Simulation summary

Q: What does r2SCAN meta-GGA give for F5 Hf1 K1 (Cmce)?
A: The magnetic moment is 0.00 Bohr magnetons per atom.

Task: estimate the DFT (PBEsol) result for Ge1 Pt2 (I4/mmm).
Answer: magnetic moment 0.00 Bohr magnetons per atom

Q: What does r2SCAN meta-GGA give for Ba1 Ca2 H14 Ti2 (I4/mmm)?
A: The magnetic moment is 0.00 Bohr magnetons per atom.

Task: estimate the DFT (PBEsol) result for Ce1 Ni2 Zn1 (Fm-3m).
Answer: magnetic moment 0.00 Bohr magnetons per atom

Q: What does r2SCAN meta-GGA give for Ru1 Sc3 (I-42m)?
A: The magnetic moment is 0.14 Bohr magnetons per atom.

Q: What does r²SCAN+rVV10 give for RbGaBr3 (R-3)?
A: The magnetic moment is 0.00 Bohr magnetons per atom.

Task: estimate the r2SCAN meta-GGA result for AlTiTaO6 (P312).
Answer: magnetic moment 0.00 Bohr magnetons per atom

Q: What does r2SCAN meta-GGA give for Ba1 Er2 O10 Si3 (P2₁/m) (remark: 4f moments left out)?
A: The magnetic moment is 0.00 Bohr magnetons per atom.

Task: estimate the r2SCAN meta-GGA result for MgB₄ (magnesium tetraboride) (C2/m).
Answer: magnetic moment 0.00 Bohr magnetons per atom

Q: What does r²SCAN+rVV10 give for F1 H1 O2 Po1 (P2₁2₁2₁)?
A: The magnetic moment is 0.00 Bohr magnetons per atom.

Q: What does r²SCAN+rVV10 give for In1 Na5 S2 (P4/nmm)?
A: The magnetic moment is 0.00 Bohr magnetons per atom.

Q: What does r2SCAN meta-GGA give for SiB₆ (silicon hexaboride) (R-3m)?
A: The magnetic moment is 0.08 Bohr magnetons per atom.

Q: What does r2SCAN meta-GGA give for Ho1 O2 Sb1 Th1 (I4mm) (remark: 4f moments left out)?
A: The magnetic moment is 0.00 Bohr magnetons per atom.

Task: estimate the r²SCAN+rVV10 result for Cl1 I1 Nb1 S2 (P-1).
Answer: magnetic moment 0.00 Bohr magnetons per atom

Q: What does r²SCAN+rVV10 give for RbGeBr₃ (rubidium germanium tribromide) (R-3c)?
A: The magnetic moment is 0.00 Bohr magnetons per atom.

Q: What does r²SCANh give for Ba1 Hg1 O2 (R-3m)?
A: The magnetic moment is 0.00 Bohr magnetons per atom.

Task: estimate the HSE06 hybrid DFT result for Mg2 P2 Zn1 (P3m1).
Answer: magnetic moment 0.00 Bohr magnetons per atom

Q: What does r2SCAN meta-GGA give for Heusler MgNi₂Sb?
A: The magnetic moment is 0.00 Bohr magnetons per atom.

Q: What does r²SCAN+rVV10 give for ZrTi3Hg5 (I4mm) (remark: the magnetic order is undecided)?
A: The magnetic moment is 0.00 Bohr magnetons per atom.

Q: What does r²SCAN+D4 give for α-molybdic oxide?
A: The magnetic moment is 0.00 Bohr magnetons per atom.

Q: What does r2SCAN meta-GGA give for Tc1 Ti3 (Immm)?
A: The magnetic moment is 0.00 Bohr magnetons per atom.

Task: estimate the r²SCAN+rVV10 result for S1 Se1 Ta1 (P3m1).
Answer: magnetic moment 0.00 Bohr magnetons per atom

Task: estimate the r²SCAN+rVV10 result for Ca2 Sb1 (I4/mmm).
Answer: magnetic moment 0.00 Bohr magnetons per atom

Q: What does HSE06+D3 give for Cl4 Nb1 O1 Rb1 (C2)?
A: The magnetic moment is 0.00 Bohr magnetons per atom.